Compound & Space group & Method & Sommerfeld coefficient γ [mJ/(mol K²)] \\
\hline
Lu$_2$Mg$_2$Ru & I4/mmm & PBEsol with the coupling to phonons & 6.88 \\
LuZrPd$_2$ & Fm$\bar{3}$m & PBEsol with the coupling to phonons & 11.33 \\
Zr$_6$TcTe$_2$ & P$\bar{6}$2m & PBEsol with the coupling to phonons & 40.73 \\
LaIr$_3$Al$_2$ & P6/mmm & PBEsol with the coupling to phonons & 22.24 \\
La2SeI & R-3m & PBEsol with the coupling to phonons & 11.08 \\
RaSrHg & I4mm & PBEsol with the coupling to phonons & 8.93 \\
ReZn$_6$ & Fm$\bar{3}$m & PBEsol with the coupling to phonons & 3.02 \\
Li$_2$In & Cmcm & PBEsol with the coupling to phonons & 2.69 \\